First-principles data

a-InGaZnO$_4$ cooled at a rate of 3 × 10¹² K/s, O atom (bonded to 1 In and 2 Ga; 2.55 Å from the defect) at an O vacancy with one H 3.6 Å away (charge -1; as H on metal; the missing O was bonded to 2 In and 1 Zn; the metals nearest to the vacant site are Zn at 1.4 Å, Ga at 1.5 Å, In at 2.4 Å, Zn at 2.9 Å and Zn at 3.5 Å) by HSE06 on r2SCAN geometries (remark: such values missed their lab check; a learned potential made the glass; metals trap two of the electrons, and in HSE06 such forms are almost never as stable as charge +1) -> ¹⁷O QCC (C_Q) 5.44 MHz
P-substituted InGaZnO$_4$ (R3m, 11.1% of the In sublattice, 1.4×10²¹ cm⁻³), crystal with separate Ga and Zn layers, neutral dopants in a periodic supercell, undoped r2SCAN lattice parameters, C$_s$ site symmetry, without SOC by HSE06 on r2SCAN geometries (remark: not checked against measurements; another form is close in energy, and other methods may prefer it) -> shift on doping of the fourth-lowest level into which the valence band edge splits 0.118 eV, spectral weight of the fourth-lowest level into which the valence band edge splits 15 %
Ge(001) with an overlayer of GeO$_2$, O atom (bonded to 1 H at 0.99 Å and 2 Ge at 1.88 to 1.90 Å; bonded to the added H; 4.8 Å into the amorphous GeO2 from the interface) at interstitial H (charge +1; 3.8 Å into the amorphous GeO2 from the interface) in a stack by HSE06 ΔSCF (remark: atoms' shifts narrowly missed their lab check; one small model of the interface) -> O 1s core-level shift relative to the same atom in the defect-free structure 2.90 eV
TiSi$_2$O$_6$ in the amorphous state, one Ne atom, at one cell's bottleneck, in a ring of 3 Ti, 4 Si and 7 O atoms, centred 2.22 Å from the nearest atom of the undisturbed glass, closest contact Ne to O 2.40 Å, at the transition state by r2SCAN+rVV10 (remark: a learned potential made the glass) -> Bader charge on Ne -0.03 e, maximum displacement d$_{max}$ of any glass atom 0.19 Å, glass strain energy 0.13 eV
F-Ge(110) surface with each top Ge atom singly terminated, etch step (*Ge)(*GeF)2GeF + HCl(g) → (*Ge)(*GeF)GeClF + *GeHF (HCl breaking the Ge-Ge chain bond), simulation box with 1.36 nm² in-plane area by r2SCAN+rVV10 -> final-state length of the newly formed Ge–Cl bond 2.13 Å, final-state length of the newly formed Ge–H bond 1.53 Å
amorphous In-Ga-Zn-O (In:Ga:Zn = 2:1:2), Ga atom (bonded to 4 O; 3.53 Å from the defect) at an O vacancy holding two H (charge +2; as one H on metal and a hydroxyl; the missing O was bonded to 3 In and 1 Zn; nearest metals Zn at 1.9 Å, In at 2.1 Å, In at 2.2 Å, Ga at 3.7 Å and In at 3.8 Å) by HSE06 on r2SCAN geometries (remark: such values missed their lab check; a learned potential made the glass; the sign means little, as η is near 1) -> quadrupole interaction constant C_Q of the ⁷¹Ga nucleus -16.5 MHz
bare Ir(111) surface, ordered monolayer of the alcohol C18H38O (R-OH → RO* + ½ H2, R = octadecyl), packing density 5.24 molecules/nm², 1 per supercell by rev-vdW-DF2 (remark: this kind of calculation missed its lab check) -> monolayer thickness d between the uppermost atoms of the uncoated substrate and of the molecules, neglecting H 24.6 Å
InP(110) surface without adsorbates, reaction CBr4(g) → CBr3* + Br* (dissociative adsorption; CBr3 goes to the P atom and Br to the In atom) at two top atoms that face each other across a trough (bare In and bare P), slab model with a 1.47 nm² lateral cell by RPBE//r2SCAN+rVV10 (remark: r2SCAN+rVV10 missed its lab check on barriers; its electronic state is in doubt) -> E$_a$ from the adsorbed state 0.95 eV, energy of the transition state above the separated reactants 1.04 eV, ΔE‡_overall, largest rise from any state to a subsequent one 1.04 eV
amorphous In-Ga-Zn-O (In:Ga:Zn = 5:1:3), In atom (neighbours O at 2.04, 2.07, 2.08, 2.29 and 2.35 Å; nearest metal Zn at 3.09 Å; 2.56 Å from the defect) at an O vacancy (charge +2; the missing O was bonded to 2 In and 2 Zn; nearest metals In at 2.1 Å, Zn at 2.4 Å, In at 2.6 Å, Zn at 2.8 Å and Zn at 2.8 Å) by LAK ΔSCF on r2SCAN geometries (remark: not checked against measurements; a learned potential made the glass; includes a lasting rearrangement of the glass; without the cell's charged background, about 0.2 eV higher per unit of positive charge) -> In 3d XPS binding energy shift vs. the mean over In atoms in the defect-free film -0.08 eV
α-In$_2$Se$_3$-type GaInSe$_3$ monolayer ordered Se-Ga-Se-In-Se upward, polar phase with the 4-coordinated metal on the bottom, coherent switching, fixed cell by GGA-PBEsol (remark: not checked against measurements) -> forward switching barrier from the polar form 377.42 meV per 5-atom cell, polarisation back-switching barrier from the reversed form 24.87 meV per 5-atom cell
amorphous In-Ga-O with In:Ga = 1:2, O atom (bonded to 2 In and 1 Ga at 1.81 to 2.10 Å), defect-free, melt-quenched sample 8 by r2SCAN with semicore states (remark: such values missed their lab check; a learned potential made the glass) -> ¹⁷O QCC (C_Q) 4.90 MHz
second transition state in the aqueous cleavage of the Si-H bond of SiH2(GeH3)-H (a cluster model of SiGe) by HF2⁻ with NH4⁺, 3 further explicit waters, etchant at 1 mol/L, its parts already together, associative path; at this point: Si-H breaks and H transfer by ωB97M-V/SMD//B3LYP-D4 -> Si-H WBO (bond to leaving group) 0.36, intrinsic atomic orbital partial charge on the central silicon atom 0.77 e, IAO partial charge of the leaving hydrogen atom -0.26 e
GaN/Si$_3$N$_4$ heterostructure formed on the polar surfaces of GaN, N atom (bonded to 1 N at 1.64 Å, 2 Si at 1.78 to 1.82 Å and 1 Ga at 2.06 Å; 2.7 Å from the defect's centre; 1.3 Å into the amorphous Si3N4 from the interface at the Ga face (0001) of GaN) at an N dangling bond (backed by two Si and one Ga) (charge +1; 1.3 Å into the amorphous Si3N4 from the interface at the Ga face (0001) of GaN) in a stack by r2SCAN ΔSCF on HSE06 geometries (remark: atoms' shifts narrowly missed their lab check; one small model of the interface; includes a wider rearrangement of the stack; includes this model's interface dipole) -> N 1s core-level shift (CLS) from the mean binding energy inside the GaN in the absence of the defect 1.99 eV
α-Al$_2$O$_3$ (space group R-3c, rhombohedral), complex of a substitutional C impurity at the Al site and a substitutional Ca impurity at the Al site (CAl–CaAl), global-minimum configuration found for each charge state by HSE (remark: the supercell may bias an open shell's anisotropy; a charge isn't stable at this strain; not checked against measurements) -> formation enthalpy change of the defect in charge state -1 with -2% equibiaxial strain in the (001) plane, Fermi energy at the valence-band edge 848 meV
Rh (space group Fm-3m, cubic), Ti_Rh-C_i pair, supercell of 108 sites, pair distance 2.19 Å, 4 shared host neighbours, C with 5 neighbouring Rh by RPBE on rescaled r2SCAN geometries (remark: not checked against measurements) -> binding energy E$_b$ (positive values indicate an attractive interaction) -0.044 eV
GaAs:Ca (F-43m, N_Ca = 6.9×10²⁰ cm⁻³, 3.12% of Ga sites), periodically doped with neutral impurities, r2SCAN cell parameters from before doping, excluding SOC by r²SCAN (remark: the same calculation in HSE06 missed its lab check) -> Burstein–Moss shift of the undoped host at the same hole concentration in the rigid-band approximation 0.417 eV, optical mass m$_{opt}$ of the pristine host in the rigid-band approximation (RBA) at equivalent hole doping 0.409 m_e, unscreened plasma energy of the undoped host in the rigid-band approximation at the same hole concentration 1.52 eV